First-principles data

- tetragonal Pt-Sn compound Pt8Sn in I4/mmm, no. 139: r2SCAN lattice constant a 8.410 Å, lattice constant c 3.994 Å, density 19.74 g/cm³, mean distance to the nearest neighbour 2.803 Å, shortest distance between two atoms 2.803 Å
- Y-Ru-Sn compound YRuSn2, (001)-oriented film, film thickness ~11 Å, plane indexed on the ordered lattice: PBEsol lattice constant a 4.308 Å, lattice constant b 10.62 Å, mean distance to the nearest neighbour 2.746 Å, height between the outermost atoms 10.32 Å
- monoclinic mercury zinc telluride Hg3Zn4Te7 in Cm, no. 8, Cd(Zn) defect (site 4 of 4), substituted fraction x = 1/12: r2SCAN lattice constant a 7.745 Å, lattice constant b 4.471 Å, lattice constant c 25.78 Å, mean distance from the doped site to its 4 nearest neighbours 2.836 Å, change in volume per atom 1.001 %
- rhombohedral Ba-Ca-Mg-In compound BaCa2Mg2In2 in R-3m, no. 166: r2SCAN lattice constant a 5.138 Å, lattice constant c 30.45 Å, density 3.547 g/cm³, mean distance to the nearest neighbour 3.192 Å, shortest distance between two atoms 2.968 Å
- CsSrSbBr6 in P312: r2SCAN lattice constant a 7.649 Å, lattice constant c 7.903 Å
- NbW4CN4 in P3m1: r2SCAN lattice constant a 2.893 Å, lattice constant c 14.33 Å
- hexagonal Ca-Pd-Au compound CaPd3Au2 in P6/mmm, no. 191, Cd(Ca) defect, substituted fraction x = 1/6: r2SCAN lattice constant a 5.375 Å, lattice constant c 4.533 Å, mean distance from the doped site to its 18 nearest neighbours 3.497 Å, change in volume per atom -0.217 %
- Co2Ga2Sn in P-3m1, Si substituting for Ga, 25% Si: r2SCAN lattice constant a 4.175 Å, lattice constant c 4.801 Å, mean distance from the doped site to its 11 nearest neighbours 2.688 Å, change in volume per atom -1.884 %
- tetragonal indium gallium aluminum antimonide In2GaAl3Sb6 in P-4m2, no. 115: r2SCAN lattice constant a 4.450 Å, lattice constant c 18.88 Å
- rhombohedral RaB2PbO6 in R-3, no. 148: r2SCAN lattice constant a 5.151 Å, lattice constant c 18.60 Å
- tetragonal Ta-W compound TaW in P4/nmm, no. 129: r2SCAN lattice constant a 3.212 Å, lattice constant c 6.552 Å, density 17.93 g/cm³, mean distance to the nearest neighbour 2.774 Å, mean distance from Ta to its 14 nearest neighbours 3.001 Å
- ZrTiGe2O8 in Cmm2, Pd substituting for Ge (site 1 of 2), 1 in 4: PBEsol lattice constant a 6.431 Å, lattice constant b 6.533 Å, lattice constant c 6.071 Å, mean distance from the doped site to its 6 nearest neighbours 1.998 Å, change in volume per atom 1.458 %